DFT results

Within r2SCAN+D3(BJ), a (101) film of ZrO2 (about 15 Å thick) is found to have an E_vac − E_CBM of 2.91 eV.

A (11-20)-oriented surface of Mg1 S1 Se1 Zn1 [P3m1] (slab thickness = 8.1 Å) was studied in PBE0@PBE, where its calculated energy band gap equals 4.30 eV.